| Formula | Case | Functional | Remark | Energy of the pre-reaction complex relative to the gas-phase molecule and the bare glass [eV] |
|---|---|---|---|---|
| amorphous Si28B24N54C8H10 cell representing SiBCN with 8 at.% H | reaction Si-N + H2 → Si-H + H-N of one molecule with one Si-N bond, one Si–N bond (1.97 Å, chosen for a low saddle-point energy), Si under attack 4-fold coordinated by N, leaving N shared by 1 B and 3 Si at 82°, 106° and 126° to the bond | r2SCAN+rVV10 | not checked against measurements; the glass is a bond-switching model; this glass's gap and easiest reactions may be those of defects | -0.12 |
| Si27C18O45H54 model of organosilicate glass (SiCOH) with a methyl-to-silicon ratio of 2:3 | reaction Si-CH3 + H2S → Si-SH + CH4 of one molecule with one Si-CH3 bond, attack on Si bonded to 3 O and 1 C, cleaving one typical 1.85 Å bond to C that carries 3 H and 1 Si, at 108°, 112° and 113° to that bond | rev-vdW-DF2 on r2SCAN+rVV10 geometries | not checked against measurements; the glass is a bond-switching model | -0.26 |
| a-SiN:H ([H] = 20 at.%, cell composition Si44N62H26) | reaction Si-H + CH3OH → Si-OCH3 + H2 of one molecule with one Si-H bond, attack at a single representative 1.47 Å bond, on a four-coordinate Si with H at 1.47 Å and N at 1.70, 1.73 and 1.78 Å, departing H bound to 1 Si | rev-vdW-DF2 on r2SCAN+rVV10 geometries | not checked against measurements; the glass is a bond-switching model | 0.56 |
| a-SiCN:H with 21 at.% H (modeled as Si46N32C26H28) | reaction Si-H + NH3 → Si-NH2 + H2 of one molecule with one Si-H bond, one site selected for low TS energy, d(Si–H) = 1.49 Å, attacked Si with 1 H and 3 N neighbors, leaving H with 1 Si | PBE0-D3(BJ) on r2SCAN+rVV10 geometries | not checked against measurements; the glass is a bond-switching model; this glass's gap and easiest reactions may be those of defects | -0.54 |